amorphous phase of InGaZnO₄ (3 K/ps quench), Ga atom (bonded to 4 O; 3.66 Å from the defect) at an O vacancy holding one H (charge -1; as H on metal; the missing O was bonded to 2 Ga and 1 Zn; nearest metals Ga at 1.6 Å, Zn at 1.7 Å, Ga at 2.1 Å, Ga at 3.1 Å and Zn at 3.5 Å) / DFT (r2SCAN) (remark: such values missed their lab check; a learned potential made the glass; it may ionize in a larger cell; metals trap two of the electrons, and in HSE06 such forms are almost never as stable as charge +1) / NQCC C_Q for Ga-71 -19.4 MHz / quadrupolar asymmetry parameter η_Q 0.47